[DFT-HSE06] rhombohedral VSnSe₂ [R-3m]: computed bandgap = 0.00 eV
[DFT-HSE06] orthorhombic AlInBa₂O₅ [Imma]: computed bandgap = 3.25 eV
[DFT-HSE06] Ca2TeI2 [R-3m]: computed bandgap = 3.42 eV
[DFT-HSE06] LaMnSbO [P4/nmm]: computed bandgap = 1.23 eV